DFT results

| formula | symmetry | system | theory | remark | result |
|---|---|---|---|---|---|
| Ba2As (1 1 0) | Fm-3m, No. 225 | 16.4 Å thick | hybrid DFT (HSE06) | - | D(E) averaged from about 0.2 eV below to about 0.2 eV above EF 0.624 states/eV per atom |
| ScGa2Al3N6 | P3m1, No. 156 | neutral Ga-on-Al antisite defect (site 1 of 3), supercell size: 36 atoms | evGW0@r²SCAN | - | calculated largest spacing between adjacent energy levels near the Fermi level 4.456 eV; calculated electronic gap between occupied and empty levels 4.456 eV |
| monoclinic InTaO4 | - | In-site Al, 1/8 substitution | DFT (r2SCAN) | doubtful: the cell isn't fully relaxed | substitution energy -2.81 eV |
| Cu2Cr3AsS8 | R-3m, No. 166 | neutral H in an interstitial position, relative to the pure elements, supercell of 28 atoms | DFT (r2SCAN) | - | E_form 0.35 eV |